Computed values

With r2SCAN, we obtain for P solute atom in the Σ7 (321)/[$\bar{1}$11] symmetric tilt GB in face-centred cubic Cu (Cu substitutional site, 0.7 Å off the boundary plane, 1 solute/0.96 nm²) (remark: this method missed its lab check) an E$_{seg}$ vs. substitutional solute in bulk Cu (E$_{seg}$ < 0: segregation favored) of -0.65 eV.